{"compound": "Pb₂CuBS₄", "space_group": "I4̄", "method": "r2SCAN", "volume per atom [Å^3/atom]": 20.2}